DFT results

According to r2SCAN, an In atom (bonded to 6 O; 3.69 Å from the defect) at an O vacancy holding two H (charge +2; as one H on metal and a hydroxyl; the missing O was bonded to 1 In, 1 Ga and 2 Zn; nearest metals Ga at 1.8 Å, Zn at 2.1 Å, In at 2.3 Å, Zn at 2.5 Å and Zn at 3.3 Å) in non-crystalline InGaZnO4 formed by cooling at 270 kelvin per picosecond (remark: not checked against measurements; a learned potential made the glass; without the cell's charged background, about 0.2 eV higher per unit of positive charge; with the core hole its sign may differ) has an initial-state In 1s binding-energy shift (relative to its element's mean in the defect-free film) of 0.36 eV and an initial-state In 1s binding-energy shift (relative to the same atom without the defect) of 0.49 eV. At the r2SCAN on r2SCAN+rVV10 geometries level, the reaction Si-O + NH3 → Si-NH2 + H-O of one molecule with one Si-O bond in vitreous SiO2 (for the bond that gave the lowest TS in the search) (remark: barely checked against measurements; a learned potential made the glass; probably about 0.2 eV too low, to judge by coupled cluster on molecules) shows an activation barrier (from the molecule's lowest state beside the bond) of 0.53 eV. According to PBEsol ΔSCF on r2SCAN+rVV10 geometries, an O atom (bonded to C and Si; one of 2 alike) of intact adsorbed Si(OEt)4 on Ru(0001), with a quarter layer of O in hcp hollows (2×2) (coverage 0.99 per nm²) (remark: its lab check passed, but had no case like this; the hole is probably overscreened in this small cell) has a core-level O 1s binding energy (from the Fermi level, calibrated to one measured line) of 532.59 eV. At the scalar-relativistic r2SCAN level, a single gas-phase pair of neutral Cl and Ru atoms (lowest-energy electronic solution found, classical scattering integral over the repulsive part of the pair potential, Cl impact on Ru at rest, energy as E_lab) (remark: not checked against measurements) shows a nuclear stopping cross section (at 135 eV) of 193 eV Å², a nuclear stopping cross section (at 405 eV) of 367 eV Å², a nuclear stopping cross section (at 1351 eV) of 643 eV Å² and a nuclear stopping cross section (at 4052 eV) of 937 eV Å². At the DD-PBE0 on HSE06 geometries level, Sn on Al's site in alpha-Al2O3 [R-3c] (charge 0, spin 1/2, about C3 symmetry, nucleus: Al with 6 O at 1.85 to 1.97 Å, 3.67 Å from the atom with the most spin, mean of 3 alike) (remark: this charge is never the stable one; the isotropic part lacks core polarization) shows an isotropic ²⁷Al hyperfine coupling a of 2.66 MHz and an axial ²⁷Al hyperfine coupling b (A∥ = a + 2b) of 0.28 MHz. At the r2SCAN on r2SCAN+rVV10 geometries level, a C atom (in C5H5Co; bonded to H, 2 C and Co; one of 5 alike) of the adsorbed product of the step Co(C5H5)(CO)* → Co(C5H5)* + CO* (earlier: CoCp(CO)2 dissociates at its bond to CO) on bare Mo(110) surface (θ = 0.89 nm⁻²) (remark: the product may have lower forms) shows a Bader charge of C (ground state) of -0.13 e, a Bader charge of C (with the core hole, counting its charge) of -1.25 e, an adsorbate's gain of Bader electrons with the core hole (which overstates the charge transfer) of 0.77 and a range of the initial-state C 1s shifts over the like atoms (highest less lowest) of 0.13 eV. At the r2SCAN+rVV10 level, a C atom (bonded to H, O and 2 C) of intact adsorbed AlMe2(OiPr) on clean Si(100)-p(2×2) with buckled dimers (θ = 0.85 nm⁻²) (remark: at best metastable, as a reacted form is lower) shows a bond length C-H of 1.10 Å, a bond length C-O of 1.48 Å, a bond length C-C of 1.51 Å and a height above the adsorbate-free surface's top heavy atom of 2.2 Å. According to optB88-vdW//rev-vdW-DF2, Ir–F bond scission of IrF* to Ir* + F* over Ir(211) (remark: the same calculation in rev-vdW-DF2 missed its lab check) has an activation barrier from the adsorbed reactant of 0.80 eV.